Simulation summary

| Formula | System | Functional | Remark | Result |
|---|---|---|---|---|
| elementary step SiH2I* → SiH2* + I* at the Co/Si-terminated (110) surface of CoSi2 | - | RPBE//rev-vdW-DF2 | not checked against measurements | reaction energy relative to isolated adsorbed species, without coadsorbate interactions -0.22 eV |
| the reaction HCOOH* → CHOH* + O* on Ru(0001) precovered with 1.3 cod per nm² | 1.59 nm² cell, cod: 1,5-cyclooctadiene | rev-vdW-DF2 | not checked against measurements; an adsorbed state may be short-lived | reaction energy relative to isolated adsorbed species, without coadsorbate interactions -0.52 eV |
| amorphous InGaZnO4 | reaction In-O + H2S → In-SH + H-O of one molecule with one In-O bond, at one 2.13 Å bond picked as typical, with the attacked In bonded to 6 O, and the leaving O to 1 Ga and 2 In at angles of 98° and 136° to the bond | r2SCAN+rVV10 | this method missed its lab check on reaction energies; a learned potential made the glass; other bonds change too; the search is unsure in glasses with a metal; the molecule falls apart with no barrier | ΔE_rxn (vs. free molecule + empty glass, negative = favourable) 1.64 eV |
| the reaction Al(N(CH3)2)(Cp)* → Al(Cp)* + N(CH3)2* on Al-terminated D023-ZrAl3(110) | - | rev-vdW-DF2 | this method puts whole depositions too far uphill | reaction energy relative to isolated adsorbed species, without coadsorbate interactions -0.12 eV |
| the reaction CH2CO* → CH2* + CO* on Rh(100) | - | r2SCAN+rVV10//rev-vdW-DF2 | not checked against measurements | reaction energy relative to isolated adsorbed species, without coadsorbate interactions -0.45 eV |
| α-AlF3(01-12) at its fivefold-coordinated site | ligand transfer F* + SiCl3(CH3) → Cl* + SiFCl2(CH3), which hands Cl to a top Al atom (originally bonded to 5 F), 1.92 nm² slab cell | rev-vdW-DF2//r2SCAN+rVV10 | not checked against measurements; the ligand ends on another atom | E_rxn, isolated reactants to isolated products -0.12 eV; energy change on desorption of the gaseous product 0.38 eV |
| the reaction CH3I* → CH3* + I* on Al-terminated NiAl(100) | - | optB88-vdW//rev-vdW-DF2 | not checked against measurements | reaction energy relative to isolated adsorbed species, without coadsorbate interactions -2.44 eV |
| reaction HfCp(NH)Cl* → HfCp(NH)* + Cl* on Hf/N-terminated HfN(100) | - | RPBE//rev-vdW-DF2 | this method puts whole depositions too far uphill | reaction energy relative to isolated adsorbed species, without coadsorbate interactions 0.07 eV |
| amorphous Y2Si2O7 network | reaction Si-O + HF → Si-F + H-O of one molecule with one Si-O bond, lowest obtained in a survey of bonds of the same type | r2SCAN+rVV10 | this method missed its lab check on reaction energies; a learned potential made the glass; the search is unsure in glasses with a metal | ΔE_rxn (vs. free molecule + empty glass, negative = favourable) -1.49 eV |
| amorphous HfSiO4 network | reaction Si-O + NH3 → Si-NH2 + H-O of one molecule with one Si-O bond, at one 1.59 Å bond selected for low product energy, attacked Si coordinated by 4 O, leaving O by 1 Si and 1 Hf, Si–O–Hf angle 103° | r2SCAN on r2SCAN+rVV10 geometries | the same calculation in r2SCAN+rVV10 missed its lab check on reaction energies; a learned potential made the glass; other bonds change too; the search is unsure in glasses with a metal | ΔE_rxn (vs. free molecule + empty glass, negative = favourable) -0.35 eV |
| adsorbate-free InN(11-20) | reaction In(CH3)3(g) → In(CH3)2* + CH3* (dissociative adsorption; In(CH3)2 goes to the N atom and CH3 to the In atom) at two bonded surface atoms (bare In and bare N), in-plane supercell area 1.40 nm² | r2SCAN+rVV10 | not checked against measurements | E_rxn (product vs. separated reactants) -2.19 eV |
| reaction SiN(CH3)2* → N(CH3)2* + Si* on Ni/Si-terminated NiSi(010) (axes b < a < c) | - | optB88-vdW//rev-vdW-DF2 | not checked against measurements | reaction energy relative to isolated adsorbed species, without coadsorbate interactions 0.11 eV |
| hydroxylated anatase TiO2(001), with 4.7 terminal OH per nm² | reaction O-H* + O-Ti(C5H5)(NMe2)2* → (O)2Ti(C5H5)(NMe2)* + HNMe2 (later ligand exchange; following O-H* + TiCp(NMe2)3 → O-Ti(C5H5)(NMe2)2* + HNMe2; the grafted Ti is bonded to one O of the surface), 1.28 nm² cell | ωB97M-V//r2SCAN+rVV10 | not checked against measurements | reaction energy including product desorption 0.02 eV; reaction energy with products still adsorbed 0.02 eV; ΔE_des of the gaseous product 0.00 eV |
| SiFCH3* dissociation into SiCH3* and F* on the Si-terminated C49-TiSi2(021) surface (a < c < b) | - | r2SCAN+rVV10//rev-vdW-DF2 | not checked against measurements | reaction energy relative to isolated adsorbed species, without coadsorbate interactions -0.22 eV |
| surface step [CH3][N]1[Si]2[N]([CH3])[C]12[CH3]* → cyclo[C(CH3)N(CH3)SiN(CH3)]* on Co(0001) | - | r2SCAN+rVV10//rev-vdW-DF2 | not checked against measurements | reaction energy relative to isolated adsorbed species, without coadsorbate interactions 0.41 eV |
| Ge(100)-(2×1), with one H on each dimer atom | etch step (*Ge)2GeH2 → the surface without it + GeH2(g) (GeH2 leaving; once the site has reacted with 1 H2), 1.28 nm² cell | RPBE//r2SCAN+rVV10 | r2SCAN+rVV10 missed its lab check on desorption | ΔEr (final state: separated products) 2.68 eV |